Crystal, Symmetry, Functional, Result
rhombohedral Sr2Rh3Pt, R-3m, DFT-r2SCAN, magnetisation 0.018 T; spin polarisation at Fermi level -22 %
Eu2TlIn3, P3m1, DFT-r2SCAN, magnetisation 0.96 T; spin polarisation at Fermi level 54 %
tetragonal SrCoZnP, P4/nmm, r2SCAN+rVV10, magnetisation 0.073 T; spin polarisation at Fermi level 30 %
Ti6WCo5, Immm, DFT-r2SCAN, magnetisation 0.22 T; spin polarisation at Fermi level 61 %
FeNiB, Ima2, DFT-r2SCAN, magnetisation 1.21 T; spin polarisation at Fermi level -56 %
Li2Cr2(HPO4)3(PO4), P1, r2SCAN+U, magnetisation 0.21 T; spin polarisation at Fermi level 100 %
V2FePt, P4/mmm, DFT-r2SCAN, magnetisation 0.20 T; spin polarisation at Fermi level 23 %
monoclinic Mn5VO8, C2/m, r2SCAN+U, magnetisation 0.29 T